DFT results

| formula | symmetry | case | theory | energy of substitution [eV] |
|---|---|---|---|---|
| AsGa$_3$PSb | P3m1 | Te-for-Sb substitution ($\mathrm{Te_{Sb}}$), 1 in 4 | SevenNet-0 (machine-learned potential) | -0.38 |